First-principles data

Compound	Space group	System	Functional	Remark	Result
orthorhombic HgZn2S3(0 1 0)	#43	film thickness 11.7 Å	BEEF-vdW	-	IP 6.19 eV
MoFePtNi	-	(100) slab, ~7 Å thick, outermost Fe replaced by Cr	r²SCAN	doubtful	workfunction 4.57 eV
trigonal HfNb3V2N6	#156	substitutional Zr on the Hf site, site fraction 1/4	r2SCAN+SOC	doubtful: it includes the strain energy of another functional's geometry	substitution energy E_sub -0.01 eV
tetragonal RhCo3Al4	#123	substitutional Ru on the Rh site, site fraction 1/4	BEEF-vdW	-	substitution energy E_sub 0.60 eV
tetragonal PtRh2S4	#141	neutral Xe interstitial defect, 28-atom supercell	AM05	-	near-Fermi-level density of states (DOS, window half-width ≈ 0.4 eV) 0.424 states/eV per atom
Si	Ia-3	(110) surface, 7.0 Å film, hydrogen-capped	HSE06	-	IP 5.07 eV
Ba2Pt3	C2/c	neutral Pt interstitial, 30-atom cell, Ba-rich	BEEF-vdW	doubtful: it includes the strain energy of another functional's geometry	formation energy 2.91 eV
monoclinic Mg4TeS3	#8	-	HSE06	-	formation energy per atom -1.38 eV atom⁻¹
trigonal Ta2Mo2S3Se5	#156	neutral antisite S on the Se sublattice (site 1 of 5), 48-site supercell, all Δμ = 0 relative to the elemental phases	PET-MAD-S 1.6 (machine-learned potential)	doubtful: it includes the strain energy of another functional's geometry	formation energy -0.38 eV
tetragonal MgMnP(1 0 0)	#129	film thickness 5.6 Å	r²SCAN	-	near-Fermi-level density of states (DOS, window half-width ≈ 0.2 eV) 0.376 states/eV per atom; spin polarization near EF -15.24 %; largest local magnetic moment (spin contribution) 3.737 μ_B
V2Sn	I4/mmm	(100) surface, 6.5 Å film	PBEsol	-	calculated E_gap 0.00 eV
trigonal Ag2Cu3Al2	#156	substitutional Pd on the Ag site (next to 9 Ag and 3 Al), 25% Pd-doped	PBEsol	-	near-Fermi-level density of states (DOS, window half-width ≈ 0.4 eV) 0.278 states/eV per atom
cubic Cs2LiTlCl6	#225	neutral Cl-site vacancy, 30-atom supercell	rMS-RPBEl	doubtful	net μ_spin per cell 1 μ_B
Zn3Se2Te	I-4m2	(100) surface, 4.1 Å film	PBEsol	-	electron affinity 3.33 eV
chalcopyrite CdSiAs2	I-42d	Te substituting for Cd, 1 in 8	r²SCAN	-	cell length a 5.964 angstrom; lattice parameter c 10.92 angstrom; ⟨d⟩ from the doped site to its 4 NNs 2.929 angstrom; ΔV/V (per-atom volumes) 1.294 %
cubic pyrochlore calcium pyrotantalate	-	substitutional As on the O site (next to 4 Ca), site fraction 1/28	r²SCAN	-	net μ_spin per cell 1 μ_B; largest local magnetic moment (spin contribution) 0.379 μ_B